{"formula": "Y3VO7", "sg": "C222_1, #20", "case": "neutral vacant Y site (6-fold site), 44-atom simulation cell", "xc": "DFT (PBEsol)", "computed energy gap between occupied and unoccupied states [eV]": 0.000}
{"formula": "strontium dialuminate", "sg": "C2/c, #15", "case": "Mo incorporated on the Sr sublattice, 1/4 substitution", "xc": "DFT (PBEsol)", "computed energy gap between occupied and unoccupied states [eV]": 1.438}
{"formula": "Ge2Si3", "sg": "I-4m2, #119", "case": "neutral vacant Si site (site 3 of 3), 30-atom simulation cell", "xc": "AM05", "computed energy gap between occupied and unoccupied states [eV]": 0.000}
{"formula": "hafnium silicate", "sg": "I4_1/amd, #141", "case": "Cd incorporated on the Hf sublattice, 1/6 substitution", "xc": "r2SCAN0", "computed energy gap between occupied and unoccupied states [eV]": 0.706}